First-principles data

Al3InP3As in P1, point defect Sn_{Al} (site 2 of 3), 1 in 12
functional: r2SCAN
lattice constant a: 3.999 Å
lattice constant b: 6.945 Å
lattice constant c: 6.909 Å
mean distance from the doped site to its 4 nearest neighbours: 2.587 Å
change in volume per atom: 1.404 %